PW91 gives ZrHfPtSe6 (R3) (remark: doubtful: it includes the strain energy of another functional's geometry) an enthalpy of formation of -1.0 eV/atom.
LDA predicts that Ta4NbC5 (R-3m) (+1% biaxial strain in the (0001) plane) has a perpendicular strain ε_⊥ along the (0001) normal of -0.754 %.